Computed values

Ca$_{2}$Zn$_{3}$Al$_{5}$ (Ibam) by DFT-r2SCAN → ρλ along the worst axis 25.6 ×10⁻¹⁶ Ω m²
GdNiCuSi$_{2}$ (I-4m2) by DFT-r2SCAN → ρλ along the worst axis 14.4 ×10⁻¹⁶ Ω m²
Sr2Pd6GeSb (C2/m) by DFT-r2SCAN → ρλ along the worst axis 38.6 ×10⁻¹⁶ Ω m²
La2W2C3 (C2/m) by DFT-r2SCAN → ρλ along the worst axis 29.8 ×10⁻¹⁶ Ω m²
Y2Co2IrB6 (Cmmm) by DFT-r2SCAN → ρλ along the worst axis 29.8 ×10⁻¹⁶ Ω m²
Zr$_{3}$MnAl$_{3}$Ge$_{2}$ (P-62m) by DFT-r2SCAN → ρλ along the worst axis 49.3 ×10⁻¹⁶ Ω m²
rhombohedral CeAg3Br8 (R-3m, #166) by r2SCAN+rVV10 → ρλ along the worst axis 120 ×10⁻¹⁶ Ω m², degree of transport spin polarisation -100 %
YNi$_{2}$CuGa$_{4}$ (R-3m) by DFT-r2SCAN → ρλ along the worst axis 20.6 ×10⁻¹⁶ Ω m²
Y$_{3}$Mg$_{3}$Rh$_{2}$Ga (P-62m) by DFT-r2SCAN → ρλ along the worst axis 29.8 ×10⁻¹⁶ Ω m²
ordered In$_{0.5}$Ga$_{4.5}$Sn (P4/mmm) by DFT-r2SCAN → ρλ along the worst axis 14.8 ×10⁻¹⁶ Ω m²
Sr$_{9}$Bi$_{3}$N$_{2}$ (P-3m1) by r2SCAN+rVV10 → ρλ along the worst axis 64.8 ×10⁻¹⁶ Ω m²
CaNiRuP$_{2}$ (I-4m2) by DFT-r2SCAN → ρλ along the worst axis 24.1 ×10⁻¹⁶ Ω m²
MgAg$_{3}$Zn$_{4}$ (Immm) by DFT-r2SCAN → ρλ along the worst axis 9.82 ×10⁻¹⁶ Ω m²
Au$_{4}$Zn$_{3}$ (I4/mmm) by DFT-r2SCAN → ρλ along the worst axis 12.0 ×10⁻¹⁶ Ω m²
Sr2MgSn6 (P-3m1) by DFT-r2SCAN → ρλ along the worst axis 34.8 ×10⁻¹⁶ Ω m²
V$_{2}$Rh$_{3}$Ir$_{3}$ (Pmmm) by DFT-r2SCAN → ρλ along the worst axis 12.2 ×10⁻¹⁶ Ω m²